Pca2₁ Hf0.5Zr0.5O2 with 3.12% Sr on cation sites, compensated by vacancies on 1.56% of O sites, epitaxially strained to the (001) plane of the polar phase at -2% biaxial strain, in its own lowest-energy orientation, single Zr16Hf15SrO63 SQS by r²SCAN+rVV10 -> mean Bader net atomic charge on strontium 1.59 e, mean Bader net atomic charge on hafnium 2.72 e, mean Bader net atomic charge on zirconium 2.68 e, mean Bader net atomic charge on oxygen -1.35 e